When Cd on Si's site in diamond cubic Si (Fd-3m) (charge 0, spin 1, about C3v symmetry, nucleus: Si with 4 Si at 2.36 Å, 3.73 Å from the atom with the most spin, mean of 6 alike) is calculated with DD-PBE0 on HSE06 geometries (remark: the ground state is unsure), the spin density integrated over the atom's Voronoi cell is 0.034 electrons.

When the complex formed by O replacing C and a C monovacancy in 4H-silicon carbide (P6_3mc) (4H polytype, charge +1, spin 1/2, on the hexagonal site of C and the quasi-cubic site of C, about Cs symmetry, nucleus: Si with 2 C at 2.02 to 2.03 Å and 3 Si at 2.35 to 2.63 Å, 2.62 Å from the atom with the most spin) is calculated with DD-PBE0 on HSE06 geometries, the spin density integrated over the atom's Voronoi cell is 0.106 electrons.